Task: estimate the r2SCAN with HSE06 band edges result for F_i in SrSnF6 (strontium tin fluoride) [Fm-3m, cubic].
Answer: number of singly occupied orbitals in the +1 charge state 0.00, number of singly occupied orbitals in the 0 charge state 1 and number of singly occupied orbitals in the -1 charge state 0.00

Task: estimate the r2SCAN with HSE06 band edges result for Bi_Pb in Pb5Zr4TiO15 (lead zirconium titanium oxide) [Cm, monoclinic] (Wyckoff site 2a, x = -0.0, y = 0, z = 0.41).
Answer: number of singly occupied orbitals in the +1 charge state 0.00, number of singly occupied orbitals in the 0 charge state 1 and number of singly occupied orbitals in the -3 charge state 0.00

Q: What does r2SCAN with HSE06 band edges give for N_S in Ag2 Cd1 S2 Se2 Si1 [C2, monoclinic]?
A: The number of singly occupied orbitals in the 0 charge state is 1 and the number of singly occupied orbitals in the -1 charge state is 0.00.

Q: What does r2SCAN with HSE06 band edges give for Al_Sn in Ge1 O16 Sn7 [Immm, orthorhombic] (Wyckoff site 2a, x = 0, y = 0, z = 0) (remark: further charges may be stable)?
A: The number of singly occupied orbitals in the 0 charge state is 1 and the number of singly occupied orbitals in the -1 charge state is 0.00.